Calculated properties

| crystal | symmetry | case | functional | remark | surface energy [J/m²] |
|---|---|---|---|---|---|
| tetragonal RuB<sub>4</sub> | P4<sub>2</sub>/nmc | (110)-oriented surface | r2SCAN | may be polar | 2.4 |
| tetragonal Cs<sub>5</sub>AuSn<sub>4</sub> | I-4 | (100)-oriented surface | r2SCAN | - | 0.1 |
| orthorhombic SnGeS<sub>3</sub> | Pnma | (001)-oriented surface | r2SCAN+rVV10 | - | 0.2 |
| orthorhombic CoBrF | Pmn2<sub>1</sub> | (111)-oriented surface | r2SCAN+rVV10 | perhaps lowered by a distortion | 0.2 |